Calculated properties

Compound, Space group, Case, Method, Remark, Result, experiment
ZrTiTa2N4, Pmm2, "Hf_Zr, under -1% of biaxial strain in the (001) plane (on the ordered crystal's own axes), 1 in 4", TPSS, doubtful: it includes the strain energy of another functional's geometry, substitution energy -0.11 eV, -
Rb2AgVSe4, Fddd, -, HSE06, -, calculated widest gap near the Fermi level 2.027 eV; calculated gap between filled and empty levels 2.027 eV, -
La2PbSnO6, R3, "neutral La vacancy (site 2 of 2), 40-atom cell", r2SCAN, -, mean outward shift of the defect site's first shell of neighbours 0.573 Å; largest shift of a host atom 0.954 Å, -
Mo4S2Se3Te3, P1, "Bi substituting for Te (site 2 of 3), 1 in 6", optB88-vdW, -, calculated widest gap near the Fermi level 0.341 eV; calculated gap between filled and empty levels 0.000 eV, -
HfPt2S2Se4, P3m1, "v_Se^{0} (site 3 of 4), 36-atom cell", revM06, "doubtful: the run may have ended in a false, metastable or unconverged electronic or spin state", calculated gap between filled and empty levels 0.000 eV, -
Pd2Ni, C2/m, -, MEAM (force field), -, lowest optical phonon at the zone centre (negative if imaginary) 68.28 cm⁻¹, -
SnSi3C2Ge2, Fmm2, -, MACE-MPA-0 (machine-learned potential), doubtful: it relaxed to a cell whose proportions differ from the given one's by over 8%, lowest optical phonon at the zone centre (negative if imaginary) 56.98 cm⁻¹, -
AgAlS2, Pna21, "Cl substituting for S (site 2 of 2), 1 in 16", HSE06, -, calculated widest gap near the Fermi level 3.074 eV; calculated gap between filled and empty levels 0.000 eV, "undoped AgAlS2 (chalcopyrite, I-42d): band gap 3.13 eV"
Ba2Pb4HfO8, I4/mmm, -, HSE06, -, calculated band gap 1.80 eV, -
Hf3VAl2C2, P3m1, -, PBEsol, -, volume 15.1 Å³ per atom, -
Y5ScSb6, C2/m, "Sn_Sb (site 2 of 2), 1 in 18", PET-OMAD-S (machine-learned potential), -, substitution energy 1.24 eV, -
Pb2SeTe (100), Pmn2_1, 6.8 Å film, HSE06, -, ionization energy 4.87 eV, -